Compound	System	Method	Remark	Result
bilayer of boron phosphide on WSSe (Se-W-S from the bottom) sliding from AbA Ba to AbA Cb stacking	stacking written from the bottom layer up, anion sites capitalized, lattice mismatch fully accommodated by strain	DFT (LDA)	not checked against measurements; the LDA lacks long-range dispersion	interlayer binding energy (in AbA Cb stacking) 13.25 meV/Å²
bilayer of GaSe-type GaInSe2 (Se-Ga-In-Se from the bottom) on ZrSe2 sliding from AbC AccA to AbC BaaB stacking	stacking written from the bottom layer up, anion sites capitalized, lattice mismatch fully accommodated by strain	DFT (LDA)	not checked against measurements; the LDA lacks long-range dispersion	interlayer binding energy (in AbC AccA stacking) 11.71 meV/Å²
a 6-layer stack of WS2 in AbA BcB CaC BcB CaC BcB stacking	sites lettered from the bottom, anions in capitals	DFT (LDA)	not checked against measurements; the LDA lacks long-range dispersion	interlayer binding energy per interface 12.10 meV/Å²
R-stacked bilayer MoS2 sliding from the AbA BcB to the AbA CaC configuration	stacking written from the bottom layer up, anion sites capitalized	rev-vdW-DF2	not checked against measurements; this method probably binds layers somewhat too strongly	interlayer adhesion energy 22.48 meV/Å²; activation energy for interlayer sliding 16.21 meV per unit cell; barrier height per unit area along the sliding path 1.870 meV/Å²
SnSSe (S-Sn-Se from the bottom) on SnS2 bilayer sliding from AbC AcB to AbC BaC stacking	stacking written from the bottom layer up, anion sites capitalized, lattice mismatch fully accommodated by strain	DFT (LDA)	not checked against measurements; the LDA lacks long-range dispersion	binding energy between the layers in the AbC BaC stacking 11.51 meV/Å²
bilayer of GaSe-type GaInSe2 (Se-Ga-In-Se from the bottom) on GaSe-type GaInSe2 (Se-In-Ga-Se from the bottom) sliding from AbbA BccB to AbbA CaaC stacking	stacking written from the bottom layer up, anion sites capitalized	optB86b-vdW	not checked against measurements; sensitive to the choice of valence shells	interlayer adhesion energy 18.63 meV/Å²; activation energy for interlayer sliding 18.36 meV per unit cell; barrier height per unit area along the sliding path 1.399 meV/Å²; maximum lateral force per unit area during interlayer sliding 314 MPa
bilayer of GaSe-type In2SSe (Se-In-In-S from the bottom) on GaSe-type In2SSe (S-In-In-Se from the bottom) sliding from AbbA BaaB to AbbA CbbC stacking	stacking written from the bottom layer up, anion sites capitalized	rev-vdW-DF2	not checked against measurements; sensitive to the choice of valence shells	interlayer binding energy (in AbbA CbbC stacking) 16.13 meV/Å²; energy barrier for interlayer sliding away from AbbA CbbC stacking 19.08 meV per unit cell; sliding barrier per area (out of AbbA CbbC stacking) 1.407 meV/Å²; sliding barrier per unit cell out of AbbA BaaB stacking 15.21 meV per unit cell; peak interlayer shear stress (out of AbbA CbbC stacking) 315 MPa
parallel two-layer GaS with the top layer sliding from BccB to CaaC over an AbbA bottom layer	+4% in-plane biaxial strain, sites labeled bottom to top, uppercase for anions and lowercase for cations	optB86b-vdW	not checked against measurements; this method probably binds layers somewhat too strongly	interlayer adhesion energy 18.85 meV/Å²; activation energy for interlayer sliding 17.42 meV per unit cell; barrier height per unit area along the sliding path 1.442 meV/Å²